DFT results

LAK on r²SCAN geometries predicts that a Zn atom (bonded to 5 O; to 4 O without the defect; 2.45 Å from the defect) at interstitial H (charge -1; as a hydroxyl; nearest metals Zn at 2.3 Å, Zn at 2.4 Å, In at 2.7 Å, Zn at 2.7 Å and Zn at 2.8 Å) in amorphous In-Zn mixed oxide with a molar In-to-Zn ratio of 1:3 (remark: such values missed their lab check; a learned potential made the glass; it may ionize in a larger cell; metals trap two of the electrons, and in HSE06 such forms are almost never as stable as charge +1; the sign means little, as η is near 1) has a quadrupole coupling C_Q of ⁶⁷Zn of 15.2 MHz. HSE06 on r²SCAN geometries gives a Zn atom (bonded to 4 O and 1 H; to 4 O without the defect; 1.71 Å from the defect) at an O vacancy holding one H (charge -1; as H on metal; the missing O was bonded to 4 Zn; nearest metals Zn at 1.1 Å, Zn at 1.6 Å, Zn at 2.2 Å, Zn at 3.2 Å and Zn at 3.3 Å) in amorphous multicomponent oxide with In, Ga and Zn cations in a mole ratio of 1:1:4 (remark: such values missed their lab check; a learned potential made the glass; metals trap two of the electrons, and in HSE06 such forms are almost never as stable as charge +1; includes a lasting rearrangement of the glass) a quadrupole coupling C_Q of ⁶⁷Zn of 17.6 MHz. LAK on r²SCAN geometries predicts that a Zn atom (bonded to 4 O; 3.15 Å from the defect) at an O vacancy (charge +2; the missing O was bonded to 2 In and 2 Zn; nearest metals Zn at 2.0 Å, In at 2.2 Å, In at 2.5 Å, Zn at 2.6 Å and Ga at 3.1 Å) in amorphous InGaZnO$_4$ (a-InGaZnO$_4$) (remark: such values missed their lab check; a learned potential made the glass; includes a lasting rearrangement of the glass) has a quadrupole coupling C_Q of ⁶⁷Zn of 20.2 MHz. HSE06 on r²SCAN geometries predicts that a Zn atom (neighbours O at 1.92, 1.98 and 2.02 Å; H at 1.60 Å; nearest metal In at 2.85 Å; 1.6 Å from the defect) at interstitial H (charge -1; as H on metal; nearest metals Zn at 1.6 Å, In at 2.3 Å, In at 2.5 Å, Zn at 2.8 Å and In at 3.1 Å) in amorphous In-Zn mixed oxide with a molar In-to-Zn ratio of 1:2 (remark: such values missed their lab check; a learned potential made the glass; the structure isn't a minimum in HSE06; usually not the lowest form at this charge; includes a lasting rearrangement of the glass) has a quadrupole coupling C_Q of ⁶⁷Zn of -18.5 MHz and a field-gradient asymmetry η of 0.46. HSE06 on r²SCAN geometries gives a Zn atom (bonded to 5 O at 2.02 to 2.25 Å) in amorphous In-Ga-Zn oxide (In:Ga:Zn = 10:1:1) (defect-free, quenched sample 3) (remark: such values missed their lab check; a learned potential made the glass) a quadrupole coupling C_Q of ⁶⁷Zn of 13.2 MHz. r2SCAN meta-GGA predicts that a Zn atom (neighbours O at 1.96, 2.01 and 2.04 Å; H at 1.69 Å; nearest metal In at 3.10 Å; 1.69 Å from the defect) at an O vacancy holding two H (charge 0; as two H on metals; the missing O was bonded to 2 In and 2 Zn; nearest metals Zn at 1.9 Å, In at 2.2 Å, Zn at 2.5 Å, In at 2.5 Å and Zn at 3.0 Å) in amorphous multicomponent oxide with In, Ga and Zn cations in a mole ratio of 3:1:1 (remark: such values missed their lab check; a learned potential made the glass) has a quadrupole coupling C_Q of ⁶⁷Zn of 19.0 MHz and a field-gradient asymmetry η of 0.83. r²SCAN with semicore states gives a Zn atom (bonded to 3 O at 1.87 to 1.95 Å) in amorphous multicomponent oxide with In, Ga and Zn cations in a mole ratio of 1:3:2 (non-defective cell, melt-quench realization 3) (remark: such values missed their lab check; a learned potential made the glass) a quadrupole coupling C_Q of ⁶⁷Zn of 46.7 MHz. HSE06 on r²SCAN geometries predicts that a Zn atom (bonded to 4 O at 1.95 to 2.06 Å) in amorphous Ga-Zn mixed oxide with a molar Ga-to-Zn ratio of 1:5 (non-defective cell, melt-quench realization 1) (remark: such values missed their lab check; a learned potential made the glass) has a quadrupole coupling C_Q of ⁶⁷Zn of 16.0 MHz. HSE06 on r²SCAN geometries predicts that a Zn atom (bonded to 5 O at 1.96 to 2.16 Å) in amorphous In-Ga-Zn oxide (In:Ga:Zn = 1:3:6) (defect-free, quenched sample 2) (remark: such values missed their lab check; a learned potential made the glass; the sign means little, as η is near 1) has a quadrupole coupling C_Q of ⁶⁷Zn of 3.6 MHz. LAK on r²SCAN geometries predicts that a Zn atom (bonded to 4 O; 3.64 Å from the defect) at interstitial H (charge +1; as a hydroxyl; nearest metals Zn at 2.6 Å, Zn at 2.6 Å, In at 2.6 Å, Zn at 2.8 Å and Zn at 2.8 Å) in amorphous multicomponent oxide with In, Ga and Zn cations in a mole ratio of 5:1:6 (remark: such values missed their lab check; a learned potential made the glass; includes a lasting rearrangement of the glass) has a quadrupole coupling C_Q of ⁶⁷Zn of 21.0 MHz. HSE06 on r²SCAN geometries gives a Zn atom (bonded to 4 O; 3.84 Å from the defect) at an O vacancy holding one H (charge +1; as H on metal; the missing O was bonded to 2 Ga and 1 Zn; nearest metals Ga at 1.8 Å, Zn at 1.9 Å, Ga at 2.6 Å, Ga at 2.7 Å and Ga at 3.7 Å) in amorphous multicomponent oxide with In, Ga and Zn cations in a mole ratio of 2:1:1 (remark: such values missed their lab check; a learned potential made the glass) a quadrupole coupling C_Q of ⁶⁷Zn of 31.8 MHz. HSE06 on r²SCAN geometries predicts that a Zn atom (bonded to 5 O at 1.94 to 2.13 Å) in amorphous multicomponent oxide with In, Ga and Zn cations in a mole ratio of 1:2:1 (non-defective cell, melt-quench realization 2) (remark: such values missed their lab check; a learned potential made the glass) has a quadrupole coupling C_Q of ⁶⁷Zn of 22.4 MHz.